SrHg2Ga2 in I4/mmm
functional: HSE06
remark: without LO-TO splitting
ω<sub>max</sub>(Γ): 136 1/cm

magnesium gallium tin oxide MgGa<sub>2</sub>SnO<sub>6</sub> in P-3m1, No. 164
functional: r2SCAN+D3(BJ)
remark: without LO-TO splitting
ω<sub>max</sub>(Γ): 829 1/cm

Ag<sub>4</sub>CuNCl<sub>2</sub> in Immm, No. 71
functional: AM05
ΔE<sub>f</sub>: 0.10 eV/atom

Ca3ZnAl3Ge2 in P-62m
functional: HSE06
remark: doubtful: it includes the strain energy of another functional's geometry
ΔE<sub>f</sub>: -0.46 eV/atom

NaH<sub>2</sub>I in Pmmn, No. 59
functional: HSE06
computed lowest direct bandgap: 5.033 eV

RuRh<sub>3</sub> intermetallic in Cmmm, No. 65
functional: r2SCAN
average DOS within approximately ±0.2 eV of the Fermi level: 1.163 states/eV per atom
Fermi-surface average of v<sub>F</sub>: 5.126 10⁵ m/s
direction-averaged Drude plasma frequency: 8.932 eV
orientation-averaged ρλ product: 3.894 10⁻¹⁶ Ω m²

F in P6<sub>3</sub>/m, No. 176, under 1 GPa pressure
functional: HSE06+D3
remark: without LO-TO splitting
ω<sub>max</sub>(Γ): 1102 1/cm

Pb3CdS2Se2 in R3m
functional: HSE06
lattice parameter along the a axis: 4.202 Å
c-axis lattice parameter: 41.19 Å
density: 7.561 g/cm3
average nearest-neighbor distance: 2.938 Å

Tl3Ga3SeS2Te3 in P1
functional: PBEsol+D3(BJ)
computed VBM–CBM gap: 0.26 eV

Mg<sub>2</sub>PbSiP<sub>4</sub> in I-4, No. 82, constrained to the Mg<sub>2</sub>PbSiAs<sub>4</sub> lattice
functional: r2SCAN
lowest q = 0 optical phonon frequency ν<sub>opt</sub> (minus sign if imaginary): 97.30 1/cm

PbMgC<sub>2</sub>O<sub>6</sub> in R-3, No. 148, constrained to the BaMgC<sub>2</sub>O<sub>6</sub> lattice
functional: PET-OMat-S (machine-learned potential)
remark: without LO-TO splitting
ω<sub>max</sub>(Γ): 1360 1/cm

yttrium indium tin carbide Y<sub>6</sub>InSnC<sub>2</sub> in Fm-3m, No. 225
functional: GAM
remark: without LO-TO splitting
ω<sub>max</sub>(Γ): 427 1/cm

Zn2GeSiN4 in I-4, -1% biaxial strain in the (001) plane
functional: mBJ
computed VBM–CBM gap: 3.59 eV

IrPt<sub>2</sub>Al<sub>2</sub> intermetallic in P-3m1, No. 164
functional: PET-OMAD-S (machine-learned potential)
ΔE<sub>f</sub>: -0.76 eV/atom

TiCu<sub>2</sub> intermetallic in Cmcm, No. 63
functional: PBEsol+SOC
average DOS within approximately ±0.2 eV of the Fermi level: 0.569 states/eV per atom

YCuOTe in P4/nmm
functional: PET-OMat-S (machine-learned potential)
remark: without LO-TO splitting
ω<sub>max</sub>(Γ): 480 1/cm